DFT results

Br5TlU (space group C2/c) was studied in r²SCAN+U, where its unsigned on-site spin magnetic moment (U, w/ SOC) equals 1.82 Bohr magnetons.
Within r²SCAN+U+rVV10, Cl6HMoTl (space group P1) is found to have an unsigned on-site spin magnetic moment (Mo, w/ SOC) of 1.41 Bohr magnetons.
Within r2SCAN, TaV5C6 (space group C2/m) is found to have an unsigned on-site spin magnetic moment (V, w/ SOC) of 0.27 Bohr magnetons.
NpO6Sr2Y (space group P21/c) was studied in r2SCAN, where its unsigned on-site spin magnetic moment (Np, w/ SOC) equals 1.68 Bohr magnetons.